Calculated properties

crystal; case; method; remark; result
a (100) superlattice of rutile TiO2 and SnO2; 3 and 1 cation planes in turn, stress-free, space group P2/m, the ideal rutile cell's axes; LDA; not checked against measurements; "lattice constant a 4.605 Å; lattice constant b 4.598 Å; lattice constant c 2.983 Å; volume per formula unit 31.58 Å³"
wurtzite GaN co-doped with Be (25% of cation sites) and Si (25% of cation sites); fully relaxed, single Ga24Be12Si12N48 SQS; HSE06; not checked against measurements; "lattice constant a 3.038 Å; lattice constant c 4.931 Å"
wurtzite AlN with In on 16.7% of the cation sites, with the dopants confined to every second basal plane; stress-free, Al40In8N48 cell; r2SCAN; not checked against measurements; "lattice constant a 3.176 Å; lattice constant c 5.120 Å"
random zinc-blende Zn0.667Be0.333Se alloy; -; r2SCAN; -; "lattice constant a 5.497 Å; mean Be-Se bond length 2.271 Å; mean Se-Zn bond length 2.440 Å"